Q: What does r²SCAN give for monoclinic Cu2FNbO4 [C2, no. 5]?
A: The density is 5.51 g/cm³, the energy above competing phases is 89 meV/atom and the cohesive energy is 5.15 eV/atom.